Calculated properties

HfTaTe4 (space group P2/m)
functional: rev-vdW-DF2
remark: doubtful: a reported test of magnetic order or of stability may not show what is said of it
density of states within about 0.4 eV of the Fermi level: 0.504 states/eV per atom

CoCuAl2 (space group P4/mmm), neutral Co monovacancy, 32 atoms per supercell
functional: GGA-PBEsol
density of states within about 0.4 eV of the Fermi level: 0.385 states/eV per atom
largest spin moment on one atom: 0.001 μB

FeB-type lanthanum monosilicide
functional: GGA-PBE
density of states within about 0.4 eV of the Fermi level: 0.815 states/eV per atom

cementite-type Pd3P
functional: GGA-PBEsol
density of states within about 0.4 eV of the Fermi level: 0.382 states/eV per atom